Simulation summary

CaNiSi in P4/nmm; OFR2; density of states within about 0.2 eV of the Fermi energy: 0.645 states/eV per atom
YNi₃ZnAl in P2/m; HSE; density of states within about 0.2 eV of the Fermi energy: 0.465 states/eV per atom
NiCu₂Sn in Amm2, lattice parameters set to AgCu₂Sn values; HSE; density of states within about 0.2 eV of the Fermi energy: 0.374 states/eV per atom
Rh₃Pd in I4/mmm; rSCAN; density of states within about 0.2 eV of the Fermi energy: 1.515 states/eV per atom; mean carrier speed at the Fermi energy: 3.469 10⁵ m/s